Crystal	Space group	Method	Calculated band gap [eV]	measured
ZrSn2C3	Imm2	GW (G0W0 from r²SCAN)	1.56	-
Pt₂TiCaGe	I4̄m2	HSE06	0.00	-
Mg₂NaKP₂	P4mm	r2SCAN	2.03	-
zinc telluride	-	HSE06	2.15	band gap 2.26 eV (cubic, 300 K)